First-principles data

r2SCAN+rVV10//rev-vdW-DF2 run on elementary step AlH(CH3)2F* + * → AlH(CH3)2* + F* on Al3Ti(110) with Al termination (remark: the same calculation in rev-vdW-DF2 missed its lab check) finished: forward activation barrier from the adsorbed reactant = 0.39 eV
r2SCAN+rVV10 run on a single Cu adatom on W(100) (remark: the slab's magnetism may be an artefact) finished: adatom–W bond length (shortest) at the most stable site = 2.59 Å, perpendicular height over the clean surface's highest atom, in the most favorable site = 1.26 Å, Bader charge at the most stable site = -0.44 e, abs(ms) of the adatom from Hirshfeld partitioning, lowest-energy adsorption site = 0.00 Bohr magnetons
DFT-r2SCAN run on Ta5N6 [P63/mcm, #193] finished: enthalpy of formation = -1.30 eV/atom
LAK on r2SCAN geometries run on melt-quenched amorphous InGaZnO4 (quench rate 3 K/ps), O atom (bonded to 3 Ga; 2.78 Å from the defect) at an O vacancy holding one H (charge -1; as H on metal; the missing O was bonded to 3 Ga; nearest metals Ga at 1.9 Å, Ga at 2.4 Å, Ga at 2.5 Å, Ga at 2.7 Å and Zn at 3.4 Å) (remark: such values missed their lab check; a learned potential made the glass; it may ionize in a larger cell; metals trap two of the electrons, and in HSE06 such forms are almost never as stable as charge +1) finished: ¹⁷O C_Q = 4.27 MHz